DFT results

Q: What does DFT (r2SCAN) give for cubic Na4Al3Ge3O12Cl [P-43n] (at 600 K)?
A: The cutoff frequency for 50% of the phonon heat transport in 100 nm grains is 49 cm-1 and the cutoff frequency for 90% of the phonon heat transport in 100 nm grains is 128 cm-1.

Q: What does r²SCAN + SOC give for electrons in Al2S3 [R-3c]?
A: The peak relaxation-time-normalized power factor at 300 K is 5.8 ×10¹⁰ W/(m K² s), the peak relaxation-time-normalized power factor at 600 K is 20 ×10¹⁰ W/(m K² s) and the peak relaxation-time-normalized power factor at 900 K is 40 ×10¹⁰ W/(m K² s).